DFT results

wurtzite gallium nitride, Ge_Ga–Ca_Ga center, charge +1, spin 1/2, about C1 symmetry, nucleus: Ga with 4 N at 1.92 to 1.98 Å, 1.98 Å from the atom with the most spin by PBEsol on HSE06 geometries → e²qQ/h for ⁶⁹Ga 17.5 MHz, Voronoi spin population of the atom 0.000 electrons
β-Ga2O3 in C2/m, Be on Ga's site next to a vacancy of Ga, charge -1, spin 1/2, on the Ga site with 4 O at a mean 1.84 Å and the Ga site with 6 O at a mean 2.00 Å, about C1 symmetry, nucleus: Ga with 5 O at 1.86 to 2.05 Å, 2.72 Å from the atom with the most spin by PBEsol on HSE06 geometries (remark: this charge is never the stable one; the ground state is unsure) → e²qQ/h for ⁶⁹Ga 16.5 MHz, Voronoi spin population of the atom 0.003 electrons